Simulation summary

At the r2SCAN level, SrReO3 (Pm-3m, No. 221) shows a D_calc of 8.49 g/cc, a ΔE vs. competing phases of 64 meV/atom and an energy of cohesion of 5.84 eV/atom.